Computed values

| compound | symmetry | system | experimental value | method | remark | result |
|---|---|---|---|---|---|---|
| FeCoAl(10-10) | P3m1 | terminated by a half-occupied layer of FeAl over CoAl | - | DFT-r2SCAN | - | work function 4.50 eV |
| ferroelectric orthorhombic HfO₂ | - | B replacing O, Wyck. 4a, frac. coords. 0.13 0.43 0.36 | - | r²SCAN with HSE06 band edges | further charges may be stable | unpaired electrons (charge +3) 0.00; unpaired electrons (charge +2) 1; unpaired electrons (charge +1) 0.00; unpaired electrons (charge 0) 1; unpaired electrons (charge -1) 0.00; unpaired electrons (charge -3) 0.00 |
| Mg₄SnSe₆ | Cc | Sb replacing Sn | - | r²SCAN+rVV10 with HSE06 band edges | further charges may be stable | transition level above valence band (+1/-1) 1.81 eV; transition level below conduction band (+1/-1) 0.87 eV |
| GaAlSb₂(100) | P-4m2 | terminated by AlSb over GaSb, from the bulk band edges | - | r²SCAN+rVV10 | - | electron affinity 4.10 eV |
| NaPbB₅O₉ | P2₁/c | Fe replacing Na | - | r²SCAN with HSE06 band edges | further charges may be stable | zero phonon line (hole capture at charge 0) 3.96 eV; relaxation energy (hole capture at charge 0) 1.11 eV; mean phonon energy (hole capture at charge 0) 73 meV; classical barrier to nonradiative capture (hole capture at charge 0) 1.82 eV; emission peak if radiative (hole capture at charge 0) 2.84 eV; emission width at 300 K (hole capture at charge 0) 0.71 eV |
| CaLaRh₂N₂(101) | P-4m2 | terminated by Rh over La | - | DFT-r2SCAN | - | work function 3.01 eV |
| wurtzite ZnSe | P63mc | Al on Zn's site | ZnSe (F-43m): defect level below the conduction band = 25.6 meV (for Al, donor), defect level below the conduction band = 26.3 meV (for Al, shallow donor) | DFT-HSE06 | - | transition level above valence band (+1/0) 2.43 eV; transition level below conduction band (+1/0) 0.02 eV |
| ferroelectric LiTaO3 | R3c | (10-10) surface, ending in O over LiTaO, from the bulk band edges | - | DFT-HSE06 | - | ionization energy 8.80 eV |
| Gd₀.₇₅Lu₁.₂₅O₃ | Ia-3 | random alloy | - | DFT-r2SCAN | - | mean sizes of spin moments in atomic spheres (Gd) 6.84 μB |
| 4H-SiC | P63mc | Ge on Si's site next to interstitial C | - | DFT-HSE06 | - | binding energy (positive if they attract) (Ge_Si(0) + C_i(+2) → Ge_Si–C_i(+2)) -0.10 eV; binding energy (positive if they attract) (Ge_Si(0) + C_i(+1) → Ge_Si–C_i(+1)) -0.18 eV; binding energy (positive if they attract) (Ge_Si(0) + C_i(0) → Ge_Si–C_i(0)) -0.28 eV; binding energy (positive if they attract) (Ge_Si(0) + C_i(-1) → Ge_Si–C_i(-1)) -0.13 eV; binding energy (positive if they attract) (Ge_Si(0) + C_i(-2) → Ge_Si–C_i(-2)) -0.20 eV |
| SrAu₂Al₃(010) | C2/m | terminated by SrAu₂Al₃ over SrAu₂Al₃ | - | DFT-r2SCAN | - | work function 3.93 eV |
| MgB12C2 | Imma | (011) surface, ending in 2 B over Mg, from the bulk band edges | - | DFT-HSE06 | - | electron affinity 2.81 eV |